Calculated properties

r2SCAN run on tetragonal AuAg2Pd in P4/mmm, No. 123 finished: product of resistivity and electron mean free path along the least favourable axis = 11.8 ×10⁻¹⁶ Ω m²
r2SCAN run on Hf12TiN7 in R-3 finished: product of resistivity and electron mean free path along the least favourable axis = 28.2 ×10⁻¹⁶ Ω m²
r2SCAN run on hexagonal Ni6SrGe4 in P-6m2, No. 187 finished: product of resistivity and electron mean free path along the least favourable axis = 24.1 ×10⁻¹⁶ Ω m²
r2SCAN run on orthorhombic Ga3V7H2 in Cmmm, No. 65 finished: product of resistivity and electron mean free path along the least favourable axis = 24.4 ×10⁻¹⁶ Ω m²
r2SCAN run on tetragonal Ga3ZnRh4Ca2 in P-4m2, No. 115 finished: product of resistivity and electron mean free path along the least favourable axis = 29.9 ×10⁻¹⁶ Ω m²
r2SCAN run on orthorhombic RuZrSc2 in Imm2, No. 44 finished: product of resistivity and electron mean free path along the least favourable axis = 18.2 ×10⁻¹⁶ Ω m²
r2SCAN run on monoclinic GaCoY in C2/m, No. 12 finished: product of resistivity and electron mean free path along the least favourable axis = 41.6 ×10⁻¹⁶ Ω m²
r2SCAN run on Hf6ON in R-3 finished: product of resistivity and electron mean free path along the least favourable axis = 32.8 ×10⁻¹⁶ Ω m²
r2SCAN run on orthorhombic GaPt2Y2 in Immm, No. 71 finished: product of resistivity and electron mean free path along the least favourable axis = 39.4 ×10⁻¹⁶ Ω m²
r2SCAN run on VRh4Ga3 in P4/mmm finished: product of resistivity and electron mean free path along the least favourable axis = 20.2 ×10⁻¹⁶ Ω m²
r2SCAN run on rhombohedral ZnPd6Ba2P in R-3m, No. 166 finished: product of resistivity and electron mean free path along the least favourable axis = 71.6 ×10⁻¹⁶ Ω m²
r2SCAN run on monoclinic Co6Fe in C2/m, No. 12 finished: product of resistivity and electron mean free path along the least favourable axis = 6.46 ×10⁻¹⁶ Ω m², charge-current spin polarization P_j = 59 %